Calculated properties

Formula	Space group	System	Theory	Remark	Result
WN	Pm-3m, cubic	aluminum-on-tungsten substitution (AlW)	PBEsol on r2SCAN geometries	not checked against measurements	defect formation energy of dissolved Al, chemical potentials fixed by bulk Al and bulk W 0.75 eV
the gas-phase reaction Hf(SiMe3)(NMe2)3 → Hf(NMe2)3 + SiMe3	-	-	a collision-limit estimate on r2SCAN-D4//PBE0-D3(BJ)	not checked against measurements	common logarithm of an upper bound on the high-pressure-limit rate constant in s⁻¹ at 200 °C -9.0; common logarithm of an upper bound on the high-pressure-limit rate constant in s⁻¹ at 300 °C -4.0; common logarithm of an upper bound on the high-pressure-limit rate constant in s⁻¹ at 400 °C -0.4
amorphous phase of InGaZnO$_4$ (270 K/ps quench)	-	Ga atom (bonded to 5 O; to 4 O without the defect; 3.26 Å from the defect) at an O vacancy holding one H (charge +1; as H on metal; the missing O was bonded to 2 In, 1 Ga and 1 Zn; nearest metals In at 2.0 Å, Zn at 2.2 Å, In at 2.8 Å, Ga at 3.3 Å and Ga at 3.5 Å)	r2SCAN	such values missed their lab check; a learned potential made the glass; includes a lasting rearrangement of the glass	C_Q(⁷¹Ga) -5.3 MHz; EFG asymmetry parameter η 0.27
monoclinic HfO2	P21/c	interstitial Hf, net spin 0 μB at charge +2 and 1 μB at charge +1	HISS	a lower electronic state was found; the host also self-traps holes; such values missed their lab check	emission bandwidth at 0 K for hole capture by a center of charge +1 0.46 eV